Computed values

| formula | space group | case | functional | remark | Bader charge of the Ce atom (defect charge +2) [e] |
|---|---|---|---|---|---|
| HfO2 | Pca21 | Ce on Hf's site | r2SCAN | this charge state isn't settled | 2.40 |